compound; space group; method; formation energy [eV/atom]
Al4MgAgLa; P4/mmm, #123; r2SCAN; -0.16